Q: What does DFT (r2SCAN) give for a neutral Mo-on-Ag antisite in a sheet of Ag2MoBr6 (36-atom cell, from the pure elements)?
A: The formation energy is -1.5 eV.

Q: What does DFT (LDA) give for the neutral point defect V_Cd (next to 4 S) in trigonal Cd3S2Te in No. 156 (24-atom cell)?
A: The computed widest band gap in the vicinity of the Fermi level is 0.413 eV and the computed electronic gap between occupied and empty levels is 0.000 eV.

Task: estimate the hybrid DFT (HSE06) result for trigonal Ni2AgCuIn2 intermetallic in No. 156.
Answer: D(E) averaged from about 0.2 eV below to about 0.2 eV above EF 0.322 states/eV per atom

Task: estimate the DFT (r2SCAN) result for the neutral point defect V_Sc (next to 4 Hf and 8 Zr) in tetragonal Sc2HfZr4Ti intermetallic in No. 123 (32-atom cell).
Answer: D(E) averaged from about 0.4 eV below to about 0.4 eV above EF 1.402 states/eV per atom